{"compound": "a-HfO2 with a crystalline TiAlN2 overlayer", "method": "DFT-r2SCAN", "remark": "a learned potential made the glass; this method failed its lab check", "effective work function [eV]": 3.542}
{"compound": "VSi2/Si(110) Schottky junction, with segregated Pd", "method": "DFT-r2SCAN", "interface energy [J/m²]": 1.16}